* Li2Sb4S7 [P-1]: r2SCAN+rVV10 computed E_gap 1.3 eV
* AgBiCu2F8 [I422]: r2SCAN+U computed E_gap 1.9 eV
* LuOCl [R-3m]: HSE06 hybrid DFT computed E_gap 6.1 eV
* CsScSn2Cl8 [P-3]: r2SCAN+rVV10 computed E_gap 3.2 eV
* C10H13NO2S [P-1]: r2SCAN+rVV10 computed E_gap 4.2 eV
* PaHf2Se6 [C2/m]: HSE06 hybrid DFT computed E_gap 0.8 eV
* C16H12Br2N4O [Fdd2]: HSE06 hybrid DFT computed E_gap 3.8 eV
* Sr2Pd2Ge [C2/c]: HSE06 hybrid DFT computed E_gap 0.0 eV